Simulation summary

## zircon ErVO4, evaluated at temperature T = 600 K
r2SCAN meta-GGA results
a-axis κ_ph within one 100 nm crystallite: 2.9 W m⁻¹ K⁻¹
single-grain lattice thermal conductivity κ_l (b axis, 100 nm grain): 2.9 W m⁻¹ K⁻¹
lattice thermal conductivity along the c axis within a single 100 nm grain: 3.9 W m⁻¹ K⁻¹

## YVO3 [C2/c]
HSE06 hybrid DFT results
ε_∞: 4.69
index of refraction (n): 2.17
Δn: 0.062
reflectivity below the band gap: 0.136
electronic polarisability: 7.53 Å³ per formula unit

## BaPd(PO4)2 [R-3], evaluated at temperature T = 300 K
r2SCAN meta-GGA results
lattice thermal conductivity along the a axis: 5.5 W m⁻¹ K⁻¹
κ_lat (b axis): 5.5 W m⁻¹ K⁻¹
κ_L along c: 2.8 W m⁻¹ K⁻¹

## PtS2 [R-3m], electron transport
HSE06+SOC results
thermopower S with 1e+18 carriers/cm³ at 900 K: -763 μV/K
thermopower S with 1e+19 carriers/cm³ at 900 K: -566 μV/K
thermopower S with 1e+20 carriers/cm³ at 900 K: -369 μV/K
thermopower S with 1e+21 carriers/cm³ at 900 K: -179 μV/K

## MnIn2F8 [C2/m]
HSE06 hybrid DFT results
ε_∞: 2.29
index of refraction (n): 1.51
Δn: 0.058
reflectivity below the band gap: 0.042
electronic polarisability: 10.6 Å³ per formula unit

## Ca2AsI [R-3m]
r2SCAN+rVV10 results
average on-site force constant of Ca: 72 N/m
average on-site force constant of As: 105 N/m
average on-site force constant of I: 36 N/m

## Ba2Ti4O9F2 [C2/m]
r2SCAN meta-GGA results
specific heat capacity at constant volume c_V (T = 298 K): 0.513 J/g·K

## InSe2O5F [C222_1]
r2SCAN meta-GGA results
vibrational Helmholtz energy A_vib at 50 K: 63 meV/atom
vibrational Helmholtz energy A_vib at 100 K: 60 meV/atom
vibrational Helmholtz energy A_vib at 200 K: 48 meV/atom
vibrational Helmholtz energy A_vib at 298 K: 28 meV/atom
vibrational Helmholtz energy A_vib at 600 K: -71 meV/atom
vibrational Helmholtz energy A_vib at 1000 K: -257 meV/atom

## Sr3MgPtO6 [R-3c], at 600 K
r2SCAN meta-GGA results
size of cubic forces relative to harmonic forces in per cent for classical thermal motion: 21
four-phonon percentage of the total scattering rate of heat-carrying phonons: 10
tunnelling contribution as a percentage of thermal conductivity: 20

## cubic PbTiO3 [Pm-3m], electrons
r2SCAN+SOC results
thermopower S with 1e+18 carriers/cm³ at 300 K: -685 μV/K
thermopower S with 1e+19 carriers/cm³ at 300 K: -487 μV/K
thermopower S with 1e+20 carriers/cm³ at 300 K: -289 μV/K
thermopower S with 1e+21 carriers/cm³ at 300 K: -99 μV/K

## MnTaWO6 [P4_2nm], evaluated at temperature T = 300 K
r2SCAN+U results
a-axis κ_ph within one 100 nm crystallite: 4.8 W m⁻¹ K⁻¹
single-grain lattice thermal conductivity κ_l (b axis, 100 nm grain): 4.8 W m⁻¹ K⁻¹
lattice thermal conductivity along the c axis within a single 100 nm grain: 3.5 W m⁻¹ K⁻¹

## Na2TiO3 [C2/c], evaluated at temperature T = 600 K
r2SCAN meta-GGA results
median free path ℓ of the phonons that carry heat: 10 nm
κ-weighted median phonon speed: 3.5 km/s
median heat-carrier lifetime: 2.6 ps